Computed values

At the PET-OMat-S (machine-learned potential) level, a neutral Nb-on-Fe antisite defect in Nb4FeP (No. 124) (24-atom host supercell, chemical potentials taken from the elemental phases) shows a formation energy of 2.49 eV. At the DFT-r2SCAN level, a neutral Mo vacancy (next to 2 Ir, 10 Mo and 2 Pt) in Mo12Ir2PtAl (Pmm2) (32-atom cell, from the pure elements) shows a formation energy of 2.18 eV. At the DFT-r2SCAN level, a neutral Li vacancy in LiNbIrAl (No. 216) (32-atom host supercell, chemical potentials taken from the elemental phases) (remark: doubtful) shows a formation energy of 0.90 eV. At the DFT-HSE06 level, a neutral O vacancy (site 2 of 2) in LaY3O6 (No. 146) (30-atom host supercell, chemical potentials taken from the elemental phases) (remark: doubtful: it includes the strain energy of another functional's geometry) shows a formation energy of 6.61 eV. At the r²SCAN+SOC level, a neutral Sn-on-Pt antisite defect (12-fold site) in Pt5AlSn (No. 123) (28-atom host supercell, chemical potentials taken from the elemental phases) (remark: doubtful: it includes the strain energy of another functional's geometry) shows a formation energy of 0.34 eV. According to MACE-MPA-0 (machine-learned potential), a neutral Br-on-Bi antisite in BaCaBiBr (R-3m) (32-atom cell, from the pure elements) has a formation energy of -0.12 eV. According to DFT (LDA), a neutral Zr vacancy (next to 2 C and 4 N) in ZrNbCN (Pmm2) (32-atom cell, from the pure elements) (remark: doubtful: it includes the strain energy of another functional's geometry) has a formation energy of 5.06 eV. According to PET-MAD-S 1.6 (machine-learned potential), a neutral Ti vacancy (site 5 of 5) in ZrTi7C4 (No. 6) (36-atom host supercell, chemical potentials taken from the elemental phases) has a formation energy of 4.72 eV. At the rev-vdW-DF2 level, a neutral Ta vacancy in Ta2Pd (Fmmm) (27-atom cell, Ta-rich) (remark: doubtful: it includes the strain energy of another functional's geometry) shows a formation energy of 2.83 eV. At the DFT-r2SCAN level, a neutral Si vacancy in MgZnSiO4 (No. 26) (28-atom host supercell, chemical potentials taken from the elemental phases) shows a formation energy of 13.73 eV. According to MACE-MPA-0 (machine-learned potential), a neutral Ga vacancy in Zr3Ru4Ga (P4/mmm) (32-atom cell, from the pure elements) has a formation energy of 3.02 eV. According to r²SCAN-L, a neutral Nb vacancy (site 2 of 2) in Ca2Nb3O8 (No. 12) (26-atom host supercell, chemical potentials taken from the elemental phases) (remark: doubtful: it includes the strain energy of another functional's geometry) has a formation energy of 0.30 eV. According to DFT-PBEsol, a neutral Te vacancy (5-fold site) in Sc4SbTe4 (C2/m) (27-atom cell, from the pure elements) has a formation energy of 3.55 eV. At the DFT-PBEsol level, a neutral Mo vacancy (next to 2 Mo and 6 Ru) in W3Mo3Ru7 (No. 160) (52-atom host supercell, chemical potentials taken from the elemental phases) shows a formation energy of 3.20 eV. According to DFT-HSE06, a neutral Ga-on-Cu antisite defect in CuGa2Te4 (No. 111) (28-atom host supercell, chemical potentials taken from the elemental phases) (remark: doubtful: it includes the strain energy of another functional's geometry) has a formation energy of -1.36 eV. According to DFT-HSE06, a neutral O vacancy (site 3 of 3) in BiGaO3 (No. 26) (30-atom host supercell, chemical potentials taken from the elemental phases) has a formation energy of 3.89 eV. At the DFT-PBEsol level, a neutral Na-on-La antisite defect in NaSr2LaS4 (No. 10) (32-atom host supercell, chemical potentials taken from the elemental phases) shows a formation energy of 5.98 eV. According to DFT-PBEsol, a neutral Ga-on-Ni antisite in VNiGa (P63/mmc) (36-atom cell, from the pure elements) (remark: doubtful) has a formation energy of 0.81 eV. At the PET-OMAD-S (machine-learned potential) level, a neutral La-on-Au antisite defect (4-fold site) in La2Au3ZnGa4 (No. 115) (30-atom host supercell, chemical potentials taken from the elemental phases) shows a formation energy of 1.23 eV. At the PET-OMAD-S+D3(BJ) (machine-learned potential) level, a neutral S-on-Se antisite in CdHgSSe (Pmn21) (32-atom cell, from the pure elements) shows a formation energy of -0.33 eV. At the DFT-HSE06 level, a neutral Ti vacancy in Ti3Nb3Ge2Si (No. 157) (27-atom host supercell, chemical potentials taken from the elemental phases) (remark: doubtful: it includes the strain energy of another functional's geometry) shows a formation energy of 1.80 eV. At the DFT-PBEsol level, a neutral Pt vacancy (next to 2 Ag and 10 Pt) in Pt13Ag3 (No. 187) (Pt-rich case, periodic cell with 48 atoms) shows a formation energy of 1.22 eV. According to PBEsol+D3(BJ), a neutral Sr-on-Ba antisite in BaSr2Ca4 (P3m1) (28-atom cell, from the pure elements) (remark: doubtful: it includes the strain energy of another functional's geometry) has a formation energy of 0.01 eV. At the rMS-RPBEl level, a neutral F vacancy in a sheet of CuF3 (32-atom cell, F-rich) (remark: doubtful: it includes the strain energy of another functional's geometry) shows a formation energy of 1.40 eV.